| compound | functional | remark | result |
|---|---|---|---|
| amorphous Al50La26Si24 oxide | DFT (r2SCAN) | a learned potential made the glass | formation energy -3.264 eV/atom |
| melt-quenched amorphous Ge32Se68 | hybrid DFT (HSE06) | a learned potential made the glass | calculated gap without tail states 2.29 eV |